protonolysis reaction YCl3 + CH3CH(CH3)OH → Y(CH3CH(CH3)O)Cl2 + HCl in the gas phase
functional: ωB97X-D3(BJ)
bond length r(Y–Cl) (reactant 1, reacting bond): 2.43 angstrom
Mayer bond order of the first reactant's reacting yttrium–chlorine bond: 1.02
Hirshfeld charge q_Y in reactant 1: 0.87 e
H–O bond length (reacting bond, second reactant): 0.96 angstrom
MBO(H–O) for the reacting bond in the second reactant: 0.98